When the (100) surface of PtPdGeSi (space group Pmn21) (7.1 Å film) is calculated with PBEsol, the vacuum work function is 4.74 eV.
We ran mBJ on an O substitutional on N (O_N) (next to 3 Ge) in Ge3Si3N8 (space group P-6) (6.25% O-doped) (remark: doubtful) and found that its total spin moment ms of the cell is 0.926 Bohr magnetons.
We ran PET-MAD-S 1.6 (machine-learned potential) on Ga5In2AlAs8 (space group I-4m2) and found that its mean atomic volume is 24.2 A^3/atom.
When FeCoB (space group Pbcm) is calculated with MACE-MPA-0 (machine-learned potential), the lowest zone-centre optic mode frequency (negative when imaginary) is 141.3 cm⁻¹.
When a two-dimensional structure of AuI (space group P42/ncm) (2 ML) is calculated with LDA, the hole eff. mass (directional harmonic avg.) is 0.384 m0.
We ran revPBE on a Lu substitutional on Hf (Lu_Hf) in 1T-HfS2 (space group P-3m1) (1-in-9 doping, with +3% equibiaxial strain parallel to (0001)) (remark: doubtful) and found that its total spin moment ms of the cell is 0.003 Bohr magnetons and its largest atomic spin magnetic moment is 0.000 Bohr magnetons.
When VTaN (space group P4/nmm) is calculated with r2SCAN, the D(E) averaged from about 0.4 eV below to about 0.4 eV above EF is 0.457 states/eV per atom.
We ran r2SCAN on W2ZrHf2N5 (space group Imm2) and found that its mean atomic volume is 11.1 A^3/atom.
When Pb2SSe (110) (space group P4/mmm) (12.0 Å thick film) is calculated with optB88-vdW, the ionization potential (IP) is 4.60 eV.
When a Re substitutional on Nb (Re_Nb) (site 2 of 2) in Nb2YLaO8 (space group C2) (site fraction 1/4) is calculated with BLYP+U, the calculated largest gap near EF is 2.163 eV and the calculated highest occupied to lowest unoccupied eigenvalue gap is 0.532 eV.
We ran PBE on Ni2GeSi (space group P21/m) and found that its mean atomic volume is 13.0 A^3/atom.
When the (001) surface of MgO (space group Fm-3m) (12.6 Å film) is calculated with HSE06, the calculated band-gap energy is 4.98 eV. In the lab, bulk MgO (Fm-3m) shows a band gap of 7.7 eV (approximate).